First-principles data

- ZrReSi [P-62m]: DFT-r2SCAN E_surf for the lowest-energy termination of the most easily formed face 2.13 J/m²
- Sc3Mg3In2 [P4/mmm, tetragonal]: DFT-r2SCAN E_surf for the lowest-energy termination of the most easily formed face 0.72 J/m², work function Φ for the most stable facet and termination 3.21 eV
- LaPtIn [P-62m]: r²SCAN+rVV10 E_surf for the lowest-energy termination of the most easily formed face 1.19 J/m²
- LaNiSi2 [Cmcm]: DFT-r2SCAN E_surf for the lowest-energy termination of the most easily formed face 1.23 J/m²
- ScHf4N4 [I4/m]: DFT-r2SCAN E_surf for the lowest-energy termination of the most easily formed face 1.67 J/m², work function Φ for the most stable facet and termination 2.78 eV
- HfRu3B [Pm-3m]: DFT-r2SCAN E_surf for the lowest-energy termination of the most easily formed face 2.30 J/m², work function Φ for the most stable facet and termination 2.57 eV
- Y5S2 [C2/c, monoclinic]: DFT-r2SCAN E_surf for the lowest-energy termination of the most easily formed face 0.77 J/m², work function Φ for the most stable facet and termination 2.73 eV
- NbMo2Re [F-43m, cubic]: DFT-r2SCAN E_surf for the lowest-energy termination of the most easily formed face 3.01 J/m², work function Φ for the most stable facet and termination 4.59 eV